DFT results

DFT-r2SCAN gives Ca2RhN2 (I4/mmm) a reflectivity at 450 nm of 47 %, a reflectivity at 550 nm of 47 %, a reflectivity at 633 nm of 39 % and a reflectivity at 650 nm of 38 %.
DFT-r2SCAN predicts that TiAl3-type HfGa3 has a reflectivity at 450 nm of 62 %, a reflectivity at 550 nm of 57 %, a reflectivity at 633 nm of 52 % and a reflectivity at 650 nm of 52 %.